{"formula": "an intermediate of the gas-phase ligand exchange Ni(CH3)Cl + Al(CH3)3 → Ni(CH3)2 + Al(CH3)2Cl", "case": "triplet, with both the old and the new bonds", "xc": "PW6B95-D3(BJ)//ωB97X-D3(BJ)", "remark": "not checked against measurements", "ΔH_298 with respect to the isolated reactants [kJ mol⁻¹]": -131.3}
{"formula": "dried amorphous SiO2, with strained, exposed Si and 1.4 free OH per nm²", "case": "Zr atom (bonded to 3 N and 5 C, and to O of the surface) of intact adsorbed ZrCp(NMe2)3, coverage 0.69 per nm²", "xc": "HSE06 ΔSCF on r2SCAN+rVV10 geometries", "remark": "its lab check passed, but had no case like this; one small patch, and a learned potential made the glass; the surface is metastable, as it has a lower form; partly dissociated, with a bond stretched by over 18%; its calibration, in a metal, may not carry over; at best metastable, as a reacted form is lower; less sure for a transition metal in a compound", "Zr 3d5/2 binding energy (referenced to the vacuum level of the adsorbate-free surface, calibrated to one measured line) [eV]": 187.52}
{"formula": "Si(001)/SiO2/Hf0.5Zr0.5O2 stack", "case": "O vacancy (charge 0; 0.1 Å into the amorphous Hf0.5Zr0.5O2 from the SiO2/Hf0.5Zr0.5O2 interface nearest the channel's lower face; nearest its centre are Si at 1.3 Å, Zr at 2.0 Å and O at 2.4 Å) in a stack", "xc": "PBEsol on HSE06 geometries", "remark": "atoms' shifts narrowly missed their lab check; one small model of the interface", "change in Si 2p binding energy on introducing the defect (initial-state model, single atom, lower in value of 2 kinds of site 3.5 Å from the defect centre) [eV]": -0.13, "defect-induced Si 2p BE shift without final-state effects (one atom 3.5 Å from the defect center, higher signed value of the 2 site types there) [eV]": 0.00, "defect-induced O 1s core-level binding-energy shift without final-state effects, for an individual atom 3.6 Å from the defect centre [eV]": -0.10, "defect-induced O 1s core-level binding-energy shift without final-state effects, for an individual atom 3.7 Å from the defect centre [eV]": -0.09, "defect-induced Si 2p core-level binding-energy shift without final-state effects, for an individual atom 3.8 Å from the defect centre [eV]": -0.16}
{"formula": "monoclinic HfO2", "sg": "P2_1/c", "case": "Sn substitutional on Hf neighboring a Sn substitutional on Hf (Sn_Hf–Sn_Hf), charge -1, spin 1/2, about C1 symmetry, nucleus: O with 2 Sn at 2.05 to 2.43 Å and 2 Hf at 2.16 to 2.22 Å, 2.43 Å from the atom with the most spin", "xc": "HSE06", "remark": "this charge is never the stable one", "¹⁷O isotropic hyperfine coupling constant [MHz]": -79.3, "¹⁷O anisotropic hfi parameter (A∥ − a)/2 [MHz]": -5.25, "¹⁷O CQ [MHz]": -3.59, "asymmetry of the EFG tensor": 0.24, "spin density integrated over the atom's Voronoi cell [electrons]": 0.053, "atomic s spin population ρs (PAW sphere) [electrons]": 0.009}
{"formula": "near-interface oxygen vacancy in a-ZrO2/a-Al2O3", "case": "at a depth of 0.0 Å in amorphous Al2O3 from interface 1, with 2 Al and 1 Zr nearest neighbors", "xc": "HISS", "remark": "one site in one model; not converged with the cell's size; an unsure charge correction; a lower structure may be missing; the same calculation in HSE06 missed its lab check", "Fermi level above the amorphous ZrO2 VBM at which charge states +2 and +1 have equal formation energy [eV]": 5.19}
{"formula": "reaction CO* → C* + O* on Mo(110) precovered with 2.3 acac per nm²", "case": "1.75 nm² cell, acac: acetylacetonate", "xc": "harmonic transition-state theory on RPBE//rev-vdW-DF2", "remark": "the layer has a lower arrangement that the search missed; any barrier to entering the layer is left out", "log10 of the unblocked reaction probability per gas-surface encounter at 300 °C (no blocking by the layer)": -1.1}
{"formula": "(2×1)-reconstructed Si0.5Ge0.5(100) surface with each dimer atom terminated by one hydrogen atom", "case": "etch step (*Ge)2(*SiH)Ge(OH) + H2O(g) + H2O(g) → (*Ge)(*SiH)Ge(OH)2 + *GeH + H2O(g) (H2O breaking the Ge-Ge back bond, with a second H2O as the proton's relay), A_cell = 1.22 nm²", "xc": "rev-vdW-DF2//r2SCAN+rVV10", "remark": "not checked against measurements; one random arrangement of the alloy", "pre-reaction coadsorption energy of the two molecules (negative values indicate binding) [eV]": -0.91, "energy of the separated products relative to the separated reactants [eV]": 0.37, "relative energy of the adsorbed product state (separated reactants = 0) [eV]": -0.09, "desorption energy E_des of the volatile product [eV]": 0.45}
{"formula": "C on Si's site with added H near the interface of HfO2 on Si(001)", "case": "3.2 Å into the Si from interface 1, the upper (001) face of Si against HfO2", "xc": "r2SCAN", "remark": "one site in one model; shallow levels aren't counted; the passivant doesn't stay bonded at the defect; its depth differs with its charge", "equilibrium charge state for any Fermi level position in the Si gap [e]": 1}